According to r²SCAN, RuScP (space group P-62m, no. 189) has a formation energy of -1.3 eV per atom.
According to r2SCAN+rVV10, Au3PtCs4 (space group P-6m2, no. 187) has a formation energy of -0.2 eV per atom.